First-principles data

CaCl2 (calcium chloride) [R-3m], Se substitutional on Cl, 1 out of 32 | DFT (LDA) | net μ_spin per cell: 0.998 μB | maximum spin magnetic moment on a single atom: 0.454 μB
Al7P3Sb2As2 [P1] | HSE06@PBE | calculated energy gap: 1.91 eV
In2SeS(100) slab [Pmn21], 6.1-Å-thick slab | DFT-PBE | calculated energy gap: 0.74 eV
Mg2SSe [P3m1] | HSE06@PBE | calculated energy gap: 3.58 eV
GaAlP2 [Pmc21] | PET-OMat-S (machine-learned potential) | V/N: 20.9 A^3/atom
cubic diamond (carbon), (111) slab, slab thickness 8.2 Å, H-passivated | RPBE | electron affinity (EA): 0.90 eV
InGaSeTe, Ge substitutional on Ga in a sheet, 1 out of 9 | DFT-PBEsol (remark: doubtful) | work function: 4.57 eV
TaNb2N3 [Cm], S substitutional on N (next to 3 Nb and 3 Ta), 1 out of 18 | vdW-DF-C09 (remark: doubtful: it includes the strain energy of another functional's geometry) | energy of substitution: 2.58 eV
Ta2As3P(010) slab [Cm], 10.0-Å-thick slab | revPBE | calculated energy gap: 0.00 eV
BaSrLiReO6 [F-43m] | HSE06@PBE | calculated energy gap: 3.35 eV
W3NbS7Se [P3m1] | DFT (LDA) | DOS within ~0.4 eV of EF: 0.200 states/eV per atom
Ca2Y2CAs2 [P-6m2] | DFT-PBEsol | enthalpy of formation: -0.63 eV per atom
zinc-blende silicon carbide, P substitutional on C, 1 out of 27 | DFT (LDA) (remark: doubtful) | net μ_spin per cell: 0.004 μB | maximum spin magnetic moment on a single atom: 0.000 μB
Ti3MoCo2(110) slab [Fmm2], 8.6-Å-thick slab | DFT-PBE | DOS within ~0.2 eV of EF: 1.286 states/eV per atom
Sc2Ge2Te5 [P-3m1], neutral Sc vacancy, 36-atom supercell, referenced to the pure elements | SevenNet-l3i5 (machine-learned potential) (remark: doubtful: it includes the strain energy of another functional's geometry) | formation energy E_f: 3.84 eV
HgZnSSe(11-20) slab [R3m], 6.1-Å-thick slab | HSE06@PBE | ionization energy: 6.28 eV